Calculated properties

Task: estimate the LDA (VWN) result for the chromium carbide CrC$_{2}$ (P6/mmm) (remark: not the ground state).
Answer: total magnetic moment per atom 0.0 μ_B/atom

Q: What does hybrid DFT (HSE06) give for the copper titanium oxide Cu$_{2}$Ti$_{3}$O$_{8}$ (C2/m)?
A: The total magnetic moment per atom is 0.2 μ_B/atom.

Task: estimate the hybrid DFT (HSE06) result for CrGaBr$_{2}$F (P4/mmm) (ferromagnetic order).
Answer: total magnetic moment per atom 0.8 μ_B/atom

Q: What does hybrid DFT (HSE06) give for MnAu$_{6}$Ag$_{2}$ intermetallic (C2/m) (under biaxial strain of -1.2% in the (100) plane)?
A: The total magnetic moment per atom is 0.5 μ_B/atom.

Q: What does MS2 give for the indium manganese gallium fluoride InMnGaF$_{6}$ (P312)?
A: The total magnetic moment per atom is 0.6 μ_B/atom.

Q: What does DFT (PBEsol) give for the chromium titanium tungsten nitride Cr$_{2}$TiW$_{2}$N$_{5}$ (P3m1) (under biaxial strain of +1% in the (0001) plane)?
A: The total magnetic moment per atom is 0.1 μ_B/atom.

Q: What does vdW-DF-C09 give for the scandium iron carbide ScFeC$_{2}$ (Amm2)?
A: The total magnetic moment per atom is 0.2 μ_B/atom.

Task: estimate the DFT (PBEsol) result for Sr$_{2}$CuCrO$_{3}$S (Pmmn) (uudd state).
Answer: total magnetic moment per atom 0.0 μ_B/atom

Task: estimate the DFT (LDA) result for BaLuCuCoO$_{5}$ (P4mm).
Answer: total magnetic moment per atom 0.0 μ_B/atom

Q: What does hybrid DFT (HSE06) give for RbCaVI$_{2}$Cl$_{4}$ (C2) (AFM stacking of FM (110) layers)?
A: The total magnetic moment per atom is 0.0 μ_B/atom.

Q: What does hybrid DFT (HSE06) give for Cs2Li4ReO6 (P-3m1)?
A: The total magnetic moment per atom is 0.1 μ_B/atom.

Task: estimate the DFT (PBEsol) result for AlNi$_{7}$ intermetallic (P2/m).
Answer: total magnetic moment per atom 0.3 μ_B/atom

Task: estimate the DFT (PBEsol) result for the bismuth gallium iron oxide BiGa$_{2}$FeO$_{6}$ (R3) (remark: not the ground state).
Answer: total magnetic moment per atom 0.5 μ_B/atom

Task: estimate the MS0 result for CrGa intermetallic (Pm-3m) (+0.8% [111] uniaxial strain).
Answer: total magnetic moment per atom 0.0 μ_B/atom

Task: estimate the vdW-DF-C09 result for Sc$_{3}$CoAg$_{2}$ intermetallic (P4/mmm).
Answer: total magnetic moment per atom 0.1 μ_B/atom

Q: What does optB88-vdW give for the cadmium iridium oxide Cd$_{2}$IrO$_{4}$ (P2/m) (lattice parameters set to Mn$_{2}$IrO$_{4}$ values)?
A: The total magnetic moment per atom is 0.1 μ_B/atom.

Task: estimate the DFT (PBEsol) result for Zr$_{2}$TaMn$_{3}$ intermetallic (P4/mmm) (lattice parameters set to Ti$_{2}$TaMn$_{3}$ values) (remark: doubtful).
Answer: total magnetic moment per atom 0.0 μ_B/atom

Q: What does DFT (r2SCAN) give for the manganese molybdenum nitride Mn$_{2}$MoN (R-3m) (remark: not the ground state)?
A: The total magnetic moment per atom is 1.3 μ_B/atom.

Task: estimate the AM05 result for BaSrScFeO6 (F-43m) (remark: not the ground state).
Answer: total magnetic moment per atom 0.3 μ_B/atom

Task: estimate the DFT (LDA) result for YFeIn intermetallic (C2/m) (pressure: 8 GPa).
Answer: total magnetic moment per atom 0.1 μ_B/atom

Task: estimate the WC result for FePt$_{2}$Ag intermetallic (P4/mmm).
Answer: total magnetic moment per atom 0.9 μ_B/atom

Task: estimate the hybrid DFT (HSE06) result for the yttrium iron cobalt carbide YFe$_{2}$CoC (P4/mmm).
Answer: total magnetic moment per atom 1.2 μ_B/atom

Task: estimate the DFT (PBEsol) result for CsRb3Gd4S8 (R-3m) (on the lattice of CsRb3Gd4Se8).
Answer: total magnetic moment per atom 1.8 μ_B/atom

Q: What does TM give for the strontium scandium iron oxide Sr$_{2}$ScFe$_{3}$O$_{9}$ (P-3m1)?
A: The total magnetic moment per atom is 0.6 μ_B/atom.

Q: What does SCAN+rVV10 give for the cobalt telluride Co$_{2}$Te (Cmcm)?
A: The total magnetic moment per atom is 1.0 μ_B/atom.

Task: estimate the r2SCAN+rVV10 result for CrBrI2 (Ama2) (remark: not the ground state).
Answer: total magnetic moment per atom 0.8 μ_B/atom

Q: What does TASK give for the chromium germanide Cr$_{3}$Ge (Fm-3m) ((111) plane strained biaxially by +1%, remaining dimensions unchanged)?
A: The total magnetic moment per atom is 0.7 μ_B/atom.

Task: estimate the DFT (r2SCAN) result for MnFe$_{4}$PdPt$_{2}$ intermetallic (Pmmm) (lattice parameters set to MnFe$_{4}$PdNi$_{2}$ values).
Answer: total magnetic moment per atom 2.0 μ_B/atom

Q: What does DFT (r2SCAN) give for Ag4Co (Ibam)?
A: The total magnetic moment per atom is 0.4 μ_B/atom.

Task: estimate the DFT (r2SCAN) result for TaCrIrNi intermetallic (Pmmm).
Answer: total magnetic moment per atom 0.6 μ_B/atom

Q: What does hybrid DFT (HSE06) give for AgFe$_{2}$SbTe$_{4}$ (Aem2) (under biaxial strain of +2.4% in the (001) plane)?
A: The total magnetic moment per atom is 0.0 μ_B/atom.

Q: What does hybrid DFT (HSE06) give for the strontium ruthenium oxide Sr$_{3}$RuO$_{6}$ (C2/m) (-0.5% [100] uniaxial strain)?
A: The total magnetic moment per atom is 0.2 μ_B/atom.